Calculated properties

crystal; case; method; remark; result
NbSi2(10-12) slab with one N atom substituted at the Nb site 3.3 Å below its Si-terminated surface; N moves off-site on relaxation; BEEF-vdW on rescaled rev-vdW-DF2 geometries; the same calculation in rev-vdW-DF2 missed its lab check on pure metals; "formation energy of substitutional N at the Nb site relative to NH3(g) − 3/2 H2(g) and Nb(s) 4.59 eV; segregation energy relative to the equivalent site 4.1 Å below the surface (negative if this site is favored) -0.69 eV"
single Cl-for-Ti substitution 2.8 Å deep in the Si/Ti-terminated C54-TiSi2(131) slab; c > b > a cell setting, Cl does not stay on the site when relaxed; RPBE on rescaled rev-vdW-DF2 geometries; "the same calculation in rev-vdW-DF2 missed its lab check on pure metals; metastable, as a structure with a displaced host atom lies over 1 eV lower"; substitution energy of Cl for Ti (Cl referenced to gas-phase HCl minus ½ H2, Ti to solid Ti) 5.36 eV
Sb in place of one Mo atom 4.0 Å below the stepped Mo(321) surface; -; rev-vdW-DF2; this method missed its lab check on pure metals; formation energy of substitutional Sb at the Mo site relative to SbH3(g) − 3/2 H2(g) and Mo(s) -0.58 eV
Ti substituting for one Rh atom at a depth of 2.2 Å in Rh(111); -; r2SCAN+rVV10 on rescaled rev-vdW-DF2 geometries; "the same calculation in rev-vdW-DF2 missed its lab check on pure metals; the slab may have a lower magnetic state"; "substitution energy E_sub (Ti on the Rh site, elemental solid reference states) -3.16 eV; segregation energy relative to the equivalent site 4.3 Å below the surface (negative if this site is favored) -0.62 eV"
Mg_Ir in IrAl(110) (Al/Ir-terminated, site depth 0.3 Å); -; r2SCAN+rVV10 on rescaled rev-vdW-DF2 geometries; the same calculation in rev-vdW-DF2 missed its lab check on pure metals; "substitution energy E_sub (Mg on the Ir site, elemental solid reference states) 0.30 eV; segregation energy relative to the equivalent site 4.4 Å below the surface (negative if this site is favored) -1.74 eV"
substitutional B atom in the top layer of Ir(111); B moves off-site on relaxation; rev-vdW-DF2; this method missed its lab check on pure metals; "formation energy of substitutional B at the Ir site relative to BH3(g) − 3/2 H2(g) and Ir(s) -0.02 eV; segregation energy relative to the equivalent site 4.4 Å below the surface (negative if this site is favored) -0.73 eV"
Ag substituting for one Si atom at a depth of 0.5 Å in Si-terminated tetragonal MoSi2(112); -; BEEF-vdW on rescaled rev-vdW-DF2 geometries; the same calculation in rev-vdW-DF2 missed its lab check on pure metals; "substitution energy E_sub (Ag on the Si site, elemental solid reference states) 0.54 eV; segregation energy relative to the equivalent site 4.4 Å below the surface (negative if this site is favored) -2.67 eV"
Ga substituting for one Al atom in the outermost atomic layer of Al-terminated Al3Ta(110); -; BEEF-vdW on rescaled rev-vdW-DF2 geometries; the same calculation in rev-vdW-DF2 missed its lab check on pure metals; "formation energy of substitutional Ga at the Al site relative to GaH3(g) − 3/2 H2(g) and Al(s) -1.52 eV; segregation energy relative to the equivalent site 5.3 Å below the surface (negative if this site is favored) -0.44 eV"
ferromagnetic Co(0001) with one Co atom at a depth of 4.0 Å replaced by In; -; r2SCAN+rVV10 on rescaled rev-vdW-DF2 geometries; the same calculation in rev-vdW-DF2 missed its lab check on pure metals; substitutional formation energy E_f (μ_In from gaseous InH3 minus 3/2 H2, μ_Co from ferromagnetic solid Co) -0.76 eV
PtSi(011) slab with one Mo atom substituted at the Pt site 4.0 Å below its Si-terminated surface; indexed with b < a < c; BEEF-vdW on rescaled rev-vdW-DF2 geometries; the same calculation in rev-vdW-DF2 missed its lab check on pure metals; substitution energy E_sub (Mo on the Pt site, elemental solid reference states) 0.79 eV
Ga_Al defect 4.1 Å beneath the Al/Co-terminated (110) surface of CoAl; -; RPBE on rescaled rev-vdW-DF2 geometries; the same calculation in rev-vdW-DF2 missed its lab check on pure metals; formation energy of substitutional Ga at the Al site relative to GaH3(g) − 3/2 H2(g) and Al(s) -0.48 eV
Ge in place of one Ru atom 2.3 Å below the Ru(10-11) surface; -; RPBE on rescaled rev-vdW-DF2 geometries; the same calculation in rev-vdW-DF2 missed its lab check on pure metals; "substitution energy E_sub (Ge on the Ru site, elemental solid reference states) 0.43 eV; segregation energy relative to the equivalent site 4.4 Å below the surface (negative if this site is favored) 0.18 eV"
P_Ni in NiAl(110) (Al/Ni-terminated, site depth 4.2 Å); -; r2SCAN+rVV10 on rescaled rev-vdW-DF2 geometries; the same calculation in rev-vdW-DF2 missed its lab check on pure metals; substitutional formation energy E_f (μ_P from gaseous PH3 minus 3/2 H2, μ_Ni from ferromagnetic solid Ni) 2.24 eV
Ge in place of one Co atom 3.8 Å below the Si-terminated CoSi2(111) surface; -; rev-vdW-DF2; "this method missed its lab check on pure metals; the thin clean slab is slightly more stable with its upper planes slid"; substitution energy of Ge for Co relative to solid Ge and ferromagnetic bulk Co 2.37 eV
ZrSi2(021) slab with one Cu atom substituted at the Zr site 4.6 Å below its Si-terminated surface; axes c < a < b, Cu relaxes off the site; r2SCAN+rVV10 on rescaled rev-vdW-DF2 geometries; the same calculation in rev-vdW-DF2 missed its lab check on pure metals; substitution energy E_sub (Cu on the Zr site, elemental solid reference states) 4.17 eV
Sb in place of one Si atom 4.9 Å below the Ni/Si-terminated NiSi(111) surface; axes b < a < c; rev-vdW-DF2; this method missed its lab check on pure metals; formation energy of substitutional Sb at the Si site relative to SbH3(g) − 3/2 H2(g) and Si(s) -0.02 eV
Ga substituting for one W atom at a depth of 3.1 Å in W(100); -; r2SCAN+rVV10 on rescaled rev-vdW-DF2 geometries; the same calculation in rev-vdW-DF2 missed its lab check on pure metals; "formation energy of substitutional Ga at the W site relative to GaH3(g) − 3/2 H2(g) and W(s) -0.90 eV; segregation energy relative to the equivalent site 4.6 Å below the surface (negative if this site is favored) -0.41 eV"
Ir on Ta's site in amorphous Ir45Ta55; mean over sites; r2SCAN; "not checked against measurements; a learned potential made the glass; only 2 sites gave a value"; substitution energy relative to bulk Ir and bulk Ta -0.60 eV
Si-terminated Mo3Si(110) surface with one Si atom at 3.2 Å depth replaced by P; -; RPBE on rescaled rev-vdW-DF2 geometries; the same calculation in rev-vdW-DF2 missed its lab check on pure metals; formation energy of substitutional P at the Si site relative to PH3(g) − 3/2 H2(g) and Si(s) 0.74 eV
In in place of one Si atom 0.6 Å below the Ni-terminated δ-Ni2Si(100) surface; axes b < a < c, In relaxes off the site; RPBE on rescaled rev-vdW-DF2 geometries; "the same calculation in rev-vdW-DF2 missed its lab check on pure metals; the clean slab may be magnetic; run without spin, though it may be magnetic"; formation energy of substitutional In at the Si site relative to InH3(g) − 3/2 H2(g) and Si(s) -0.76 eV
Pt in place of one Al atom in the top plane of the Al(111) surface; -; RPBE on rescaled rev-vdW-DF2 geometries; the same calculation in rev-vdW-DF2 missed its lab check on pure metals; substitution energy E_sub (Pt on the Al site, elemental solid reference states) -1.84 eV
Mg in place of one Cu atom 3.5 Å below the Al-terminated θ-CuAl2(001) surface; -; rev-vdW-DF2; this method missed its lab check on pure metals; substitution energy E_sub (Mg on the Cu site, elemental solid reference states) 1.63 eV